Calculated properties

Ta4Al3 (space group P6/mmm) was studied in GGA-PBEsol, where its B0 equals 181 GPa.